Relaxed structures from a DFT study of interstitial H in amorphous In-Sc oxide (In:Sc = 5:1)

They can include metastable forms and reference structures, such as a clean host or a free molecule. Learned potentials proposed many of the starting structures, and made any amorphous part.

A periodic cell (HIn50O90Sc10, charge +1), relaxed in r2SCAN:
151
Lattice="12.5351 0 0 0 12.5351 0 0 0 12.5351" pbc="T T T"
Sc 11.175 10.654 0.037
In 5.389 11.998 0.088
In 8.944 1.361 0.234
O 8.471 3.531 0.319
O 9.466 11.857 0.291
O 5.674 4.529 0.384
Sc 7.474 5.441 0.374
Sc 10.428 7.457 0.355
O 6.886 0.898 0.457
O 1.426 1.109 0.538
In 0.971 4.549 0.487
In 4.134 9.245 0.515
O 1.979 9.12 0.624
In 1.692 11.476 0.676
O 4.165 1.117 0.859
In 5.733 2.542 0.861
O 2.921 3.557 0.936
O 7.283 7.374 0.876
In 3.933 5.568 1.027
O 9.599 5.592 1.258
O 10.032 9.33 1.391
In 8.257 10.488 1.541
O 12.314 11.289 1.543
O 11.815 4.011 1.643
O 1.893 5.869 1.831
O 4.209 7.587 1.78
O 4.904 10.794 1.788
O 11.9 7.42 1.974
In 2.573 1.67 2.222
In 1.447 7.9 2.217
O 9.098 1.778 2.362
Sc 8.863 3.786 2.388
O 7.357 5.028 2.533
O 2.284 11.976 2.757
In 7.811 7.165 2.945
O 5.952 2.552 2.982
In 11.095 5.785 3.007
O 7.79 9.216 3.145
O 8.047 11.913 3.08
Sc 10.854 8.895 3.217
O 4.219 5.229 3.293
Sc 9.945 0.223 3.441
O 0.485 9.312 3.521
In 0.324 11.476 3.522
H 4.727 1.823 3.618
O 1.695 2.924 3.69
In 12.085 3.093 3.696
O 9.739 7.216 3.692
In 4.19 11.488 3.684
O 11.892 0.98 3.873
O 3.883 1.349 3.92
In 7.326 1.276 3.916
O 10.13 4.049 3.895
In 2.189 5.163 3.881
In 4.544 7.441 3.931
O 10.676 10.898 3.868
In 6.023 4.447 4.093
O 2.365 7.359 4.102
O 0.13 5.211 4.301
O 6.462 6.607 4.457
O 5.089 9.515 4.498
In 7.122 10.511 4.55
O 5.997 12.34 4.791
O 9.147 1.001 5.062
O 7.535 3.166 5.137
In 0.85 8.284 5.303
O 11.198 8.583 5.421
In 2.818 2.416 5.495
O 0.269 11.482 5.612
O 3.583 11.403 5.729
O 11.766 3.037 5.891
In 9.555 3.747 5.995
O 2.282 4.434 5.99
In 10.717 10.537 5.987
O 8.544 10.905 6.023
In 12.129 1.032 6.101
O 5.301 4.507 6.149
O 4.439 7.214 6.161
Sc 0.091 4.974 6.54
O 10.658 5.468 6.481
In 4.301 9.339 6.516
In 6.449 6.536 6.65
In 9.97 7.393 6.746
O 2.103 9.29 6.694
O 1.6 1.208 6.809
O 0.561 6.921 6.791
O 7.931 8.018 6.763
In 5.129 12.48 6.799
O 4.28 1.892 6.906
In 8.679 0.433 7.043
In 1.876 11.445 6.962
In 6.63 3.212 7.147
O 10.781 12.361 7.075
O 7.898 5.03 7.204
In 3.708 5.365 7.307
O 5.971 10.637 7.432
O 9.205 2.434 7.649
O 6.699 1.125 7.726
In 8.043 9.864 7.81
O 10.253 9.419 7.894
In 1.358 8.182 8.337
In 2.912 1.657 8.526
O 4.372 8.947 8.547
O 3.459 11.957 8.48
O 0.217 4.613 8.592
O 5.369 6.006 8.647
O 0.627 10.917 8.595
O 2.579 6.481 8.742
O 8.749 11.721 8.732
O 3.348 3.72 8.941
O 9.721 6.798 8.866
In 11.198 11.606 9.014
O 6.812 3.507 9.294
In 8.196 5.327 9.27
O 11.629 1.061 9.495
Sc 5.431 10.291 9.506
In 9.953 2.24 9.629
In 11.37 5.699 9.633
O 12.29 7.668 9.58
O 7.3 9.511 9.764
In 6.514 1.484 9.933
In 1.861 4.834 9.94
In 4.132 7.4 9.895
In 10.416 8.615 9.915
O 2.23 9.007 10.14
In 2.101 11.223 10.139
O 9.817 4.235 10.171
O 2.125 0.952 10.302
In 5.33 4.556 10.41
O 6 12.062 10.495
O 8.457 1.134 10.646
O 10.301 10.622 10.6
In 8.263 11.397 10.795
O 7.112 6 10.938
O 4.982 2.494 11.08
O 5.11 8.746 11.243
In 0.114 1.284 11.336
O 1.134 3.292 11.297
O 3.93 5.797 11.301
O 9.145 8.023 11.44
In 0.963 8.04 11.464
O 0.367 11.588 11.455
O 1.345 6.044 11.578
Sc 7.186 8.278 11.574
O 11.234 5.882 11.736
In 3 2.137 11.83
O 10.806 2.2 11.935
O 3.429 11.149 11.922
O 11.7 8.78 11.98
Sc 10.412 4.194 12.353
O 7.111 10.337 12.362

A periodic cell (HIn50O90Sc10, charge +1), relaxed in HSE06:
151
Lattice="12.5351 0 0 0 12.5351 0 0 0 12.5351" pbc="T T T"
Sc 11.19 10.654 0.026
In 5.376 12.003 0.089
In 8.938 1.356 0.24
O 8.492 3.522 0.344
Sc 10.44 7.462 0.349
O 9.479 11.861 0.286
O 6.873 0.906 0.445
O 5.698 4.516 0.406
Sc 7.499 5.434 0.393
O 1.437 1.117 0.536
In 1.003 4.572 0.472
In 4.138 9.23 0.526
O 2.001 9.076 0.623
In 1.703 11.493 0.672
O 4.164 1.131 0.844
In 5.728 2.538 0.881
O 2.932 3.566 0.924
O 7.328 7.365 0.87
In 3.966 5.575 1.042
O 9.614 5.575 1.257
O 10.049 9.336 1.392
In 8.281 10.489 1.538
O 12.341 11.261 1.537
O 11.858 4.024 1.629
O 1.924 5.884 1.818
O 4.279 7.579 1.792
O 4.87 10.804 1.777
O 11.902 7.412 1.977
In 2.575 1.679 2.209
In 1.431 7.898 2.219
O 9.084 1.766 2.375
Sc 8.853 3.77 2.403
O 7.371 5.036 2.547
O 2.278 11.978 2.762
In 7.803 7.177 2.947
O 5.968 2.557 2.998
In 11.089 5.781 2.997
O 7.741 9.224 3.119
O 8.04 11.91 3.072
Sc 10.867 8.893 3.217
O 4.222 5.225 3.312
Sc 9.924 0.219 3.458
O 0.48 9.303 3.531
In 0.315 11.471 3.514
H 4.715 1.829 3.621
O 9.739 7.23 3.648
O 1.69 2.917 3.677
In 12.093 3.094 3.68
In 4.172 11.474 3.691
O 11.866 0.984 3.868
In 7.312 1.27 3.927
O 3.872 1.363 3.904
O 10.148 4.04 3.874
In 2.192 5.17 3.874
In 4.545 7.441 3.945
O 10.668 10.897 3.868
In 6.033 4.456 4.105
O 2.363 7.365 4.092
O 0.134 5.205 4.283
O 6.462 6.609 4.462
O 5.078 9.515 4.517
In 7.113 10.517 4.532
O 5.979 12.332 4.78
O 9.103 0.973 5.071
O 7.564 3.189 5.139
In 0.854 8.291 5.307
O 11.191 8.585 5.43
In 2.795 2.408 5.485
O 0.261 11.481 5.596
O 3.572 11.389 5.733
O 11.755 3.032 5.878
In 9.573 3.752 5.985
O 2.296 4.433 5.969
In 10.696 10.531 5.984
O 8.52 10.885 6.019
In 12.113 1.024 6.079
O 5.333 4.495 6.17
O 4.451 7.211 6.173
O 10.65 5.485 6.441
Sc 0.077 4.983 6.519
In 4.296 9.333 6.536
In 6.446 6.528 6.659
O 2.093 9.284 6.714
O 1.566 1.209 6.783
O 0.578 6.915 6.771
In 9.96 7.398 6.766
O 7.923 8.002 6.796
In 5.114 12.479 6.793
O 4.229 1.852 6.891
In 1.858 11.44 6.954
In 8.666 0.432 7.053
O 10.77 12.357 7.061
In 6.69 3.228 7.164
O 7.906 5.047 7.236
In 3.722 5.324 7.318
O 5.95 10.653 7.454
O 9.197 2.438 7.642
O 6.683 1.14 7.719
In 8.027 9.863 7.809
O 10.223 9.406 7.887
In 1.374 8.134 8.335
In 2.868 1.637 8.504
O 3.411 11.959 8.474
O 0.183 4.642 8.576
O 4.401 8.929 8.562
O 0.608 10.987 8.593
O 5.362 5.978 8.666
O 2.6 6.462 8.746
O 8.742 11.721 8.726
O 3.276 3.695 8.891
O 9.737 6.787 8.874
In 11.193 11.64 9.012
O 6.826 3.501 9.31
In 8.22 5.325 9.288
O 11.595 1.08 9.521
Sc 5.439 10.283 9.522
In 9.925 2.247 9.634
O 12.287 7.677 9.57
In 11.372 5.711 9.662
O 7.305 9.524 9.769
In 6.498 1.484 9.939
In 1.832 4.811 9.903
In 4.153 7.382 9.896
In 10.422 8.626 9.904
O 2.203 9.022 10.114
In 2.079 11.235 10.133
O 9.829 4.229 10.183
O 2.119 0.97 10.303
In 5.377 4.573 10.451
O 5.987 12.064 10.505
O 8.443 1.132 10.647
O 10.314 10.63 10.585
In 8.273 11.398 10.791
O 7.141 5.977 10.952
O 4.971 2.516 11.062
In 0.111 1.299 11.344
O 1.133 3.3 11.299
O 3.983 5.82 11.33
O 5.121 8.744 11.257
In 0.974 8.039 11.45
O 9.163 8.036 11.432
O 1.354 6.04 11.532
O 0.367 11.612 11.465
Sc 7.208 8.295 11.59
O 11.239 5.878 11.748
In 3.001 2.152 11.819
O 3.41 11.147 11.923
O 10.804 2.193 11.963
O 11.72 8.78 11.985
Sc 10.434 4.185 12.376
O 7.141 10.34 12.363

A periodic cell (HIn50O90Sc10, charge -1), relaxed in r2SCAN:
151
Lattice="12.5351 0 0 0 12.5351 0 0 0 12.5351" pbc="T T T"
O 7.013 0.865 0.016
Sc 11.201 10.614 0.034
In 9.111 1.312 0.107
In 5.467 11.965 0.05
O 9.456 11.778 0.18
O 8.406 3.48 0.267
O 5.697 4.568 0.296
Sc 7.519 5.473 0.42
Sc 10.371 7.456 0.352
In 1.027 4.499 0.494
In 4.124 9.245 0.527
In 6.028 2.559 0.627
O 1.987 8.96 0.551
O 1.664 1.105 0.692
In 1.734 11.498 0.753
O 4.428 1.191 0.897
O 3.011 3.621 0.944
O 7.4 7.432 0.869
In 3.965 5.628 1.019
O 9.546 5.538 1.253
O 10.017 9.343 1.373
In 8.242 10.484 1.514
O 12.264 11.417 1.507
O 11.85 4.003 1.603
O 1.869 5.943 1.756
O 4.399 7.597 1.754
O 5.041 10.762 1.754
O 11.729 7.339 1.999
O 9.602 1.727 2.102
In 1.254 7.941 2.195
In 3.087 1.975 2.393
Sc 8.637 3.529 2.4
O 7.268 5.075 2.517
O 6.83 2.565 2.561
O 2.22 10.947 2.737
In 10.941 5.68 3.005
In 7.714 7.131 2.993
O 7.953 11.971 3.012
O 7.995 9.206 3.211
O 4.132 5.334 3.251
Sc 10.618 8.825 3.271
Sc 9.88 0.254 3.424
H 3.241 0.494 3.534
O 0.19 9.188 3.526
In 0.251 11.35 3.494
In 12.062 3.007 3.607
In 4.085 11.268 3.637
O 1.693 2.965 3.683
O 10.018 3.906 3.844
In 2.095 5.186 3.826
O 9.622 7.087 3.805
O 11.883 0.907 3.902
In 4.471 7.42 3.92
O 10.588 10.895 3.861
O 4.482 2.594 4.004
In 5.835 4.31 4.022
O 2.272 7.401 4.047
In 7.042 1.243 4.082
O 0.039 5.196 4.265
O 6.364 6.565 4.473
O 5.117 9.466 4.469
In 7.105 10.515 4.498
O 5.863 12.261 4.814
O 9.001 1.073 5.011
O 7.325 3.127 5.197
In 0.738 8.235 5.291
O 11.072 8.56 5.437
In 3.004 2.584 5.487
O 0.262 11.415 5.598
O 11.764 3.009 5.827
O 3.594 11.302 5.771
In 9.465 3.667 5.934
O 2.209 4.516 5.982
In 10.681 10.54 5.968
O 8.504 10.938 5.992
In 12.217 1.022 6.051
O 5.194 4.57 6.192
O 4.365 7.232 6.165
O 10.573 5.389 6.422
Sc 0.014 4.921 6.493
In 4.273 9.32 6.518
In 6.387 6.483 6.625
O 1.693 1.215 6.725
In 9.885 7.314 6.684
O 7.867 7.987 6.748
O 2.033 9.236 6.659
O 0.439 6.897 6.8
In 1.867 11.406 6.945
In 5.107 12.431 6.871
In 8.688 0.453 7.04
O 4.346 1.88 6.982
O 10.797 12.39 7.024
In 6.437 3.192 7.175
O 7.827 4.984 7.197
In 3.62 5.425 7.318
O 5.971 10.59 7.439
O 9.305 2.412 7.627
O 6.729 1.098 7.738
In 8.029 9.846 7.763
O 10.225 9.414 7.857
In 1.288 8.186 8.317
In 2.885 1.628 8.523
O 3.43 11.943 8.463
O 0.128 4.548 8.578
O 4.315 8.966 8.553
O 0.642 10.883 8.598
O 5.293 6.022 8.691
O 8.786 11.671 8.691
O 2.487 6.48 8.763
O 9.702 6.772 8.821
O 3.269 3.7 8.861
In 11.216 11.62 8.964
In 8.195 5.275 9.246
O 6.789 3.509 9.301
O 11.79 1.031 9.481
Sc 5.464 10.237 9.526
In 10.147 2.268 9.56
In 11.347 5.697 9.648
O 12.25 7.668 9.586
O 7.331 9.471 9.736
In 10.384 8.616 9.846
In 1.804 4.748 9.893
In 4.051 7.423 9.903
In 6.629 1.473 9.984
O 2.2 8.973 10.132
O 9.814 4.215 10.153
In 2.132 11.189 10.159
O 2.219 0.91 10.349
O 6.013 12.033 10.397
O 8.643 1.118 10.502
In 5.351 4.622 10.461
O 10.395 10.61 10.56
In 8.318 11.37 10.759
O 7.149 6.022 10.933
O 5.006 2.518 11.032
O 5.113 8.742 11.226
O 1.24 3.212 11.333
O 3.871 5.833 11.317
In 0.233 1.245 11.393
O 9.153 8.091 11.396
O 1.185 5.931 11.481
In 0.953 7.96 11.451
Sc 7.194 8.253 11.541
O 0.456 11.585 11.502
O 11.107 5.89 11.725
O 10.926 2.234 11.845
In 3.102 2.085 11.908
O 3.471 11.133 11.951
O 11.731 8.738 12.05
O 7.12 10.326 12.317
Sc 10.401 4.185 12.413

A periodic cell (HIn50O90Sc10, charge -1), relaxed in HSE06:
151
Lattice="12.5351 0 0 0 12.5351 0 0 0 12.5351" pbc="T T T"
Sc 11.217 10.617 0.02
O 7.005 0.852 0.066
In 9.099 1.303 0.125
In 5.452 11.967 0.056
O 9.471 11.777 0.164
O 8.433 3.475 0.311
O 5.716 4.546 0.334
Sc 10.42 7.447 0.336
Sc 7.532 5.463 0.439
In 1.028 4.531 0.478
In 4.109 9.24 0.522
In 6.018 2.543 0.646
O 1.993 8.926 0.55
O 1.657 1.133 0.68
In 1.732 11.545 0.753
O 4.408 1.201 0.877
O 3.008 3.632 0.925
O 7.351 7.41 0.869
In 3.98 5.632 1.027
O 9.564 5.582 1.206
O 10.038 9.334 1.369
In 8.274 10.482 1.512
O 12.273 11.396 1.505
O 11.859 4.01 1.596
O 5 10.766 1.735
O 1.881 5.927 1.769
O 4.37 7.605 1.766
O 11.76 7.331 1.99
O 9.58 1.697 2.123
In 1.277 7.921 2.196
In 3.085 1.996 2.381
Sc 8.625 3.492 2.424
O 7.306 5.065 2.538
O 6.816 2.549 2.582
O 2.211 11.003 2.734
In 10.943 5.675 2.982
In 7.718 7.133 2.983
O 7.964 11.954 3.011
O 7.937 9.206 3.18
O 4.141 5.343 3.257
Sc 10.661 8.816 3.257
Sc 9.877 0.24 3.442
H 3.285 0.514 3.526
O 0.218 9.175 3.528
In 0.247 11.338 3.491
In 12.065 3.012 3.607
In 4.075 11.262 3.639
O 1.686 2.959 3.676
O 9.638 7.104 3.741
O 10.024 3.906 3.836
In 2.103 5.179 3.828
O 11.868 0.914 3.903
In 4.475 7.422 3.925
O 10.593 10.881 3.863
O 4.454 2.63 3.997
In 5.836 4.311 4.026
In 7.05 1.231 4.092
O 2.276 7.392 4.053
O 0.039 5.181 4.25
O 6.368 6.571 4.464
O 5.103 9.472 4.479
In 7.102 10.516 4.483
O 5.865 12.258 4.81
O 8.979 1.039 5.021
O 7.34 3.128 5.196
In 0.753 8.241 5.294
O 11.077 8.557 5.439
In 2.992 2.578 5.479
O 0.259 11.411 5.587
O 11.753 3.005 5.827
O 3.587 11.286 5.779
In 9.482 3.681 5.938
In 12.203 1.015 6.038
O 2.223 4.514 5.971
In 10.667 10.528 5.968
O 8.489 10.913 5.992
O 5.219 4.566 6.203
O 4.384 7.233 6.175
O 10.568 5.413 6.406
Sc 0.005 4.928 6.47
In 4.271 9.316 6.535
In 6.392 6.477 6.614
O 1.668 1.216 6.704
In 9.888 7.332 6.713
O 2.023 9.232 6.686
O 0.463 6.888 6.779
O 7.865 7.971 6.775
In 1.855 11.403 6.94
In 5.093 12.429 6.863
In 8.682 0.449 7.045
O 4.316 1.855 6.967
O 10.793 12.376 7.014
In 6.472 3.2 7.175
O 7.83 4.987 7.212
In 3.637 5.395 7.327
O 5.958 10.606 7.46
O 9.3 2.409 7.619
O 6.717 1.104 7.73
In 8.017 9.845 7.766
O 10.193 9.386 7.851
In 1.305 8.131 8.316
In 2.852 1.617 8.498
O 3.399 11.952 8.46
O 0.102 4.578 8.562
O 4.35 8.948 8.563
O 0.629 10.969 8.6
O 5.296 5.995 8.702
O 8.784 11.676 8.69
O 3.202 3.681 8.826
O 2.516 6.463 8.768
O 9.701 6.764 8.832
In 11.212 11.655 8.97
O 6.788 3.499 9.299
In 8.195 5.276 9.251
O 11.738 1.06 9.501
Sc 5.473 10.234 9.539
In 10.091 2.271 9.574
O 12.244 7.663 9.571
In 11.33 5.7 9.653
O 7.341 9.487 9.745
In 10.384 8.618 9.847
In 1.766 4.736 9.864
In 4.082 7.407 9.901
In 6.599 1.469 9.97
O 2.176 8.992 10.102
O 9.806 4.218 10.161
In 2.109 11.21 10.157
O 2.206 0.941 10.342
O 6.002 12.035 10.42
O 8.6 1.122 10.518
In 5.391 4.63 10.495
O 10.398 10.608 10.541
In 8.322 11.372 10.76
O 7.168 5.991 10.943
O 5.006 2.533 11.03
O 5.122 8.756 11.232
O 1.215 3.234 11.332
In 0.219 1.273 11.388
O 3.962 5.874 11.351
In 0.968 7.965 11.435
O 9.166 8.062 11.401
O 1.277 5.951 11.471
O 0.446 11.623 11.508
Sc 7.207 8.267 11.567
O 11.186 5.858 11.73
In 3.091 2.107 11.896
O 10.903 2.227 11.866
O 11.75 8.746 12.025
O 3.439 11.139 11.95
O 7.15 10.322 12.325
Sc 10.413 4.18 12.423

A periodic cell (HIn50O90Sc10, charge +1), relaxed in r2SCAN:
151
Lattice="12.5351 0 0 0 12.5351 0 0 0 12.5351" pbc="T T T"
Sc 11.212 10.68 0.036
In 5.532 11.883 0.046
O 6.873 1.011 0.088
In 8.995 1.326 0.168
O 9.441 11.799 0.223
O 5.781 4.638 0.281
O 8.454 3.524 0.4
In 0.623 4.977 0.364
Sc 7.577 5.533 0.436
Sc 10.493 7.497 0.357
O 1.671 1.145 0.523
O 2.048 9.161 0.648
In 4.213 9.211 0.57
In 1.776 11.483 0.696
In 5.716 2.629 0.759
O 7.258 7.471 0.885
O 3.53 3.315 1.047
In 3.973 5.497 1.028
O 9.589 5.752 1.142
O 4.506 0.854 1.31
O 10.08 9.324 1.397
In 8.287 10.469 1.55
O 12.346 11.388 1.503
O 11.738 4.045 1.643
O 1.937 5.742 1.763
O 4.159 7.527 1.799
O 4.983 10.736 1.827
O 11.94 7.312 1.972
H 4.971 0.757 2.154
O 9.448 1.681 2.188
In 1.481 7.844 2.176
In 2.672 1.681 2.308
Sc 8.55 3.465 2.496
O 7.388 5.133 2.538
O 6.574 2.642 2.716
O 2.281 11.91 2.768
In 10.948 5.707 2.993
In 7.803 7.189 2.973
O 7.95 11.962 3.045
Sc 10.88 8.859 3.231
O 7.879 9.23 3.179
O 4.213 5.171 3.308
Sc 9.881 0.22 3.467
O 0.492 9.282 3.47
In 0.296 11.464 3.499
In 12.007 3.062 3.647
O 1.644 2.917 3.658
O 9.736 7.21 3.73
O 10.66 10.878 3.836
In 4.142 11.495 3.756
O 11.858 0.957 3.901
O 3.933 1.282 3.949
O 9.971 3.966 3.864
In 2.132 5.082 3.857
In 4.507 7.397 3.956
In 7.123 1.209 4.111
In 6.031 4.467 4.093
O 2.327 7.276 4.067
O 0.054 5.17 4.268
O 6.441 6.62 4.484
O 5.073 9.485 4.501
In 7.099 10.478 4.553
O 5.962 12.245 4.917
O 9.042 1.052 5.059
O 7.384 3.126 5.196
In 0.849 8.256 5.269
In 2.916 2.359 5.425
O 11.22 8.587 5.401
O 0.266 11.458 5.593
O 3.605 11.357 5.816
O 11.727 3.036 5.868
In 9.506 3.727 5.991
O 2.268 4.373 5.964
In 10.724 10.543 5.969
O 8.55 10.915 5.994
In 12.164 1.046 6.074
O 5.271 4.539 6.159
O 4.394 7.201 6.166
Sc 0.067 4.939 6.518
O 10.632 5.447 6.458
In 4.298 9.323 6.527
In 6.418 6.517 6.677
In 9.975 7.381 6.704
O 2.083 9.279 6.674
O 1.633 1.205 6.764
O 0.558 6.891 6.766
O 7.923 7.986 6.758
O 4.339 1.926 6.947
In 5.118 12.469 6.936
In 1.861 11.447 6.954
O 10.789 12.389 7.041
In 8.683 0.452 7.073
In 6.506 3.193 7.216
O 7.863 4.98 7.219
In 3.662 5.346 7.291
O 5.993 10.619 7.477
O 9.26 2.439 7.658
O 6.727 1.119 7.8
O 10.247 9.378 7.829
In 8.052 9.849 7.77
In 1.346 8.179 8.304
In 2.868 1.723 8.488
O 4.458 8.892 8.538
O 3.445 12.043 8.494
O 0.24 4.637 8.622
O 0.641 11.001 8.603
O 5.38 5.975 8.658
O 2.595 6.524 8.719
O 8.814 11.672 8.703
O 9.757 6.787 8.849
O 3.299 3.746 8.927
In 11.225 11.685 8.995
In 8.223 5.334 9.258
O 6.834 3.486 9.37
O 11.715 1.117 9.501
Sc 5.496 10.219 9.535
In 10.048 2.308 9.606
O 12.295 7.718 9.584
In 11.398 5.724 9.663
In 10.41 8.643 9.85
O 7.379 9.47 9.763
In 4.162 7.366 9.888
In 1.907 4.93 9.973
O 2.283 9.133 10.036
In 6.589 1.471 10.078
In 2.154 11.332 10.132
O 9.826 4.279 10.228
O 2.103 1.089 10.305
O 6.076 12.003 10.432
In 5.434 4.592 10.484
O 8.605 1.11 10.57
O 10.393 10.63 10.568
In 8.332 11.367 10.758
O 7.179 6.069 10.931
O 4.949 2.471 11.125
O 3.89 5.707 11.256
O 5.134 8.703 11.257
In 0.165 1.312 11.382
O 9.222 8.011 11.425
In 1.04 8.271 11.407
O 1.184 3.489 11.462
O 1.459 6.299 11.53
Sc 7.238 8.241 11.549
O 0.448 11.641 11.477
In 2.957 2.346 11.789
O 11.41 5.774 11.804
O 10.868 2.223 11.926
O 3.514 11.207 11.922
O 11.766 8.827 12.023
Sc 10.348 4.156 12.441
O 7.141 10.328 12.356

A periodic cell (HIn50O90Sc10, charge +1), relaxed in HSE06:
151
Lattice="12.5351 0 0 0 12.5351 0 0 0 12.5351" pbc="T T T"
Sc 11.224 10.685 0.022
O 6.866 1.005 0.116
In 5.524 11.876 0.053
In 8.989 1.323 0.18
O 9.449 11.801 0.21
O 5.803 4.62 0.301
In 0.646 4.995 0.35
Sc 10.505 7.508 0.347
O 8.485 3.522 0.437
O 1.678 1.155 0.521
Sc 7.6 5.522 0.454
O 2.067 9.124 0.65
In 4.217 9.187 0.583
In 1.783 11.494 0.692
In 5.71 2.616 0.773
O 7.283 7.455 0.877
O 3.541 3.312 1.04
In 4 5.493 1.043
O 9.607 5.768 1.11
O 4.497 0.852 1.308
O 10.093 9.331 1.397
In 8.306 10.469 1.546
O 12.363 11.354 1.499
O 11.763 4.065 1.636
O 1.957 5.752 1.75
O 4.221 7.508 1.809
O 4.944 10.736 1.816
O 11.947 7.313 1.963
H 4.942 0.743 2.156
O 9.416 1.659 2.206
In 1.469 7.843 2.181
In 2.668 1.694 2.296
Sc 8.542 3.444 2.522
O 7.418 5.132 2.553
O 6.561 2.64 2.737
O 2.266 11.887 2.765
In 10.95 5.707 2.972
In 7.8 7.197 2.968
O 7.952 11.95 3.043
O 7.815 9.234 3.148
Sc 10.895 8.858 3.227
O 4.22 5.163 3.325
Sc 9.87 0.211 3.481
O 0.486 9.268 3.484
In 0.289 11.455 3.493
O 1.641 2.925 3.643
In 12.014 3.07 3.645
O 9.741 7.223 3.673
O 10.655 10.873 3.84
In 4.114 11.49 3.764
O 11.84 0.964 3.897
O 3.884 1.258 3.94
O 9.99 3.965 3.851
In 2.137 5.088 3.851
In 4.511 7.4 3.967
In 7.119 1.202 4.109
In 6.047 4.482 4.103
O 2.33 7.282 4.056
O 0.059 5.169 4.255
O 6.444 6.622 4.483
O 5.061 9.487 4.521
In 7.086 10.487 4.534
O 5.946 12.249 4.901
O 9.007 1.016 5.066
O 7.42 3.147 5.185
In 0.852 8.258 5.276
In 2.89 2.344 5.414
O 11.211 8.582 5.411
O 0.256 11.458 5.58
O 3.593 11.342 5.823
O 11.722 3.034 5.865
O 2.287 4.372 5.945
In 9.529 3.74 5.988
In 10.704 10.533 5.968
O 8.526 10.887 5.992
In 12.144 1.038 6.058
O 5.31 4.53 6.179
O 4.411 7.198 6.176
O 10.635 5.465 6.442
Sc 0.066 4.949 6.505
In 4.29 9.318 6.545
O 1.6 1.208 6.745
In 6.424 6.51 6.683
In 9.971 7.387 6.734
O 2.07 9.276 6.691
O 0.584 6.884 6.751
O 7.921 7.968 6.798
O 4.295 1.898 6.928
In 1.845 11.447 6.948
In 5.097 12.471 6.927
O 10.775 12.381 7.028
In 8.67 0.448 7.075
In 6.571 3.207 7.222
O 7.881 4.99 7.246
In 3.682 5.311 7.293
O 5.972 10.635 7.498
O 9.248 2.439 7.645
O 6.711 1.133 7.783
O 10.221 9.372 7.829
In 8.036 9.849 7.775
In 1.371 8.138 8.307
In 2.834 1.714 8.466
O 3.414 12.058 8.488
O 0.236 4.668 8.613
O 4.463 8.886 8.556
O 0.627 11.089 8.599
O 5.398 5.956 8.666
O 2.633 6.513 8.718
O 8.798 11.679 8.701
O 3.256 3.733 8.89
O 9.775 6.779 8.864
In 11.216 11.719 8.992
In 8.242 5.343 9.274
O 6.839 3.477 9.382
O 11.67 1.14 9.52
Sc 5.495 10.221 9.544
In 10.005 2.313 9.608
O 12.297 7.723 9.569
In 11.409 5.73 9.678
In 10.427 8.654 9.845
O 7.372 9.484 9.769
In 4.211 7.337 9.879
In 1.908 4.924 9.952
O 2.235 9.168 10.014
In 6.57 1.466 10.074
In 2.131 11.352 10.126
O 9.835 4.275 10.231
O 2.087 1.116 10.299
O 6.069 12.005 10.448
In 5.473 4.591 10.519
O 10.399 10.641 10.549
O 8.579 1.118 10.581
In 8.334 11.368 10.759
O 7.202 6.057 10.942
O 4.95 2.475 11.129
O 3.926 5.705 11.262
O 5.139 8.692 11.269
In 0.157 1.328 11.379
O 9.236 8.037 11.417
In 1.052 8.269 11.398
O 1.201 3.505 11.463
O 1.469 6.3 11.492
O 0.443 11.674 11.487
Sc 7.254 8.25 11.563
In 2.957 2.349 11.783
O 11.429 5.768 11.802
O 3.494 11.216 11.916
O 10.866 2.219 11.953
O 11.785 8.836 12.015
O 7.152 10.333 12.364
Sc 10.368 4.154 12.456
